First-principles data

In at the coincidence interface of Mo(110) with bcc Ta(110), one solute atom per 0.63 nm², matched at 9:8 surface cells, rotated by 19.5°, Ta strained by 1.1% and 1.1% by RPBE (remark: the same calculation in r2SCAN missed its lab check; an idealized interface, with no sites tried inside the Ta; an atom of the conductor has entered the other material) → Rice-Wang strengthening energy per solute atom (positive = strengthening, negative = embrittling), solute remaining on the Mo surface -2.78 eV
boron at the coincidence-lattice interface of molybdenum (110) with the (0001) face of β-phase Si3N4, one solute per 1.05 nm² of interface, lattice-matched at 15:2 surface cells with a 19.5° twist, mismatch strain of 3.6% and 1.5% taken up by Si3N4 by r²SCAN (remark: this method missed its lab check; an idealized interface, with no sites tried inside the Si3N4; the fracture surfaces are metastable; the parted face has a broken bond, near which the guest sits; includes a transfer of charge that parted faces wouldn't have) → effect of solute on work of separation, per solute atom, Rice-Wang (positive = cohesion-enhancing, negative = embrittling), Si3N4-side fracture surface carrying the solute -1.19 eV, ΔW_sep/A, solute on the Si3N4 fracture surface -0.18 J/m^2
Ta(C) Σ3 (111)/[1-10] symmetric tilt grain boundary, bcc Ta host with C at the boundary, 1 solute atom per 0.76 nm² by r²SCAN (remark: only its sign was checked against measurements; the host has moments that may be an artifact) → solute-induced change in the work of separation per solute atom in the Rice-Wang model, lowest-energy site on either fracture surface (negative = embrittling) 0.73 eV, segregation-induced change in ideal work of fracture per unit area, solute at its most stable site on either fracture surface 0.15 J/m^2
Co substituting for W at the coincidence interface of tetragonal WSi2(110) with Ti-terminated TiN(111), one solute atom per 0.71 nm², matched at 4:9 surface cells, rotated by 0.2°, TiN strained by 1.2% and 0.4% by r²SCAN (remark: this method missed its lab check; an idealized interface, with no sites tried inside the TiN; the conductor would break within itself first) → effect of solute on work of separation, per solute atom, Rice-Wang (positive = cohesion-enhancing, negative = embrittling), TiN-side fracture surface carrying the solute 2.21 eV, ΔW_sep/A, solute on the TiN fracture surface 0.50 J/m^2
C substituting for Si at the metastable form of the coincidence interface of Si-terminated NiSi2(111) with N-terminated TiN(111), one solute per 0.88 nm² of interface, lattice-matched at 7:12 surface cells with a 10.9° twist, mismatch strain of -2.8% and -2.8% taken up by TiN by RPBE (remark: the same calculation in r2SCAN missed its lab check; an idealized interface, with no sites tried inside the TiN; the clean interface may be only metastable; the conductor would break within itself first; the fracture surfaces are metastable) → effect of solute on work of separation, per solute atom, Rice-Wang (positive = cohesion-enhancing, negative = embrittling), NiSi2-side fracture surface carrying the solute 0.42 eV
W at the Ir(111)/3C-SiC(111) coincidence interface with Si-terminated SiC, one solute per 0.77 nm² of interface, lattice-matched at 4:3 surface cells with a 30° twist, mismatch strain of 1.9% and 1.9% taken up by SiC by r²SCAN (remark: this method missed its lab check; an idealized interface, with no sites tried inside the SiC; the conductor would break within itself first; includes a transfer of charge that parted faces wouldn't have) → effect of solute on work of separation, per solute atom, Rice-Wang (positive = cohesion-enhancing, negative = embrittling), SiC-side fracture surface carrying the solute 3.78 eV, ΔW_sep/A, solute on the SiC fracture surface 0.79 J/m^2
Mn at the coincidence interface of Mo(110) with Ti(0001), one solute atom per 1.05 nm², matched at 15:14 surface cells, rotated by 0.4°, Ti strained by 1.4% and -0.6% by r²SCAN (remark: this method missed its lab check; an idealized interface, with no sites tried inside the Ti; the partner has distorted; the host has moments that may be an artifact) → Rice-Wang strengthening energy per solute atom (positive = strengthening, negative = embrittling), solute remaining on the Ti surface 0.96 eV, ΔW_sep per unit area, solute staying with the Ti slab on separation 0.15 J/m^2
substitutional In on the Al sublattice at the Σ5 (310)/[001] STGB in θ-CuAl2, 1 solute atom per 0.91 nm² by RPBE (remark: not checked against measurements) → solute-induced change in the work of separation per solute atom in the Rice-Wang model, lowest-energy site on either fracture surface (negative = embrittling) -0.63 eV
S at the coincidence interface of Cu(111) with two sheets of 2H-MoS2, one solute per 1.04 nm² of interface, lattice-matched at 19:12 surface cells with a 6.6° twist, mismatch strain of -0.2% and -0.2% taken up by MoS2 by RPBE+D4 (remark: the same calculation in r2SCAN missed its lab check; an idealized interface, with no sites tried inside the MoS2; includes a transfer of charge that parted faces wouldn't have) → effect of solute on work of separation, per solute atom, Rice-Wang (positive = cohesion-enhancing, negative = embrittling), MoS2-side fracture surface carrying the solute 1.50 eV
F at the coincidence-site-lattice (CSL) interface of Cu(111) and trigonal Ta2N(0001) with Ta termination, one solute per 0.72 nm² of interface, lattice-matched at 13:9 surface cells with a 13.9° twist, mismatch strain of -1.2% and -1.2% taken up by Ta2N by RPBE (remark: the same calculation in r2SCAN missed its lab check; an idealized interface, with no sites tried inside the Ta2N; the conductor would break within itself first) → Rice-Wang strengthening energy per solute atom (positive = strengthening, negative = embrittling), solute remaining on the Cu surface -1.21 eV
nickel at the coincidence interface joining Mo(110) to a graphene bilayer, one solute atom per 1.12 nm², matched at 16:22 surface cells, rotated by 6.2°, graphene strained by -0.1% and -2.6% by r2SCAN+rVV10 (remark: the same calculation in r2SCAN missed its lab check; an idealized interface, with no sites tried inside the graphene) → Rice-Wang strengthening energy per solute atom (positive = strengthening, negative = embrittling), solute remaining on the Mo surface 0.16 eV, ΔW_sep per unit area, solute staying with the Mo slab on separation 0.02 J/m^2
ruthenium segregated at the Ir(111)∥TiN(001) coincidence interface, one solute per 1.02 nm² of interface, lattice-matched at 16:11 surface cells with a 4.3° twist, mismatch strain of 3.6% and 0.3% taken up by TiN by r²SCAN (remark: this method missed its lab check; an idealized interface, with no sites tried inside the TiN) → effect of solute on work of separation, per solute atom, Rice-Wang (positive = cohesion-enhancing, negative = embrittling), TiN-side fracture surface carrying the solute 3.12 eV, ΔW_sep/A, solute on the TiN fracture surface 0.49 J/m^2
C substituting for Si at the coincidence interface of tetragonal MoSi2(110) with bcc Ta(110), one solute atom per 1.06 nm², matched at 3:7 surface cells, rotated by 24.7°, Ta strained by 1.4% and -3.1% by r²SCAN (remark: this method missed its lab check; an idealized interface, with no sites tried inside the Ta; the conductor would break within itself first) → effect of solute on work of separation, per solute atom, Rice-Wang (positive = cohesion-enhancing, negative = embrittling), MoSi2-side fracture surface carrying the solute 0.40 eV, ΔW_sep/A, solute on the MoSi2 fracture surface 0.06 J/m^2
germanium at the coincidence-lattice interface of molybdenum (110) with the titanium-terminated (111) face of TiN, one solute per 0.98 nm² of interface, lattice-matched at 14:13 surface cells with a 0.8° twist, mismatch strain of 0.2% and -2.7% taken up by TiN by PBEsol (remark: the same calculation in r2SCAN missed its lab check; an idealized interface, with no sites tried inside the TiN) → Rice-Wang strengthening energy per solute atom (positive = strengthening, negative = embrittling), solute remaining on the Mo surface -0.96 eV
Rh(111)/bcc Ta(110) CSL heterointerface containing N, one solute per 0.75 nm² of interface, lattice-matched at 6:5 surface cells with a 19.5° twist, mismatch strain of -0.4% and -2.4% taken up by Ta by r²SCAN (remark: this method missed its lab check; an idealized interface, with no sites tried inside the Ta; the host has moments that may be an artifact; the conductor would break within itself first) → Rice-Wang strengthening energy per solute atom (positive = strengthening, negative = embrittling), solute remaining on the Rh surface 1.54 eV, ΔW_sep per unit area, solute staying with the Rh slab on separation 0.33 J/m^2
Mn replacing Al at the Σ11(113)[1-10] symmetric tilt GB of L1_2-Al3Sc, 1 solute atom per 1.11 nm² by r²SCAN (remark: not checked against measurements) → Rice-Wang change in work of separation per solute atom, solute left in its as-cleaved position (negative if embrittling) 0.73 eV, W_sep(segregated) − W_sep(clean), as-cleaved solute position 0.11 J/m^2, surface segregation energy from a substitutional site in bulk Al3Sc, solute left at its as-cleaved site (negative if bound) 0.65 eV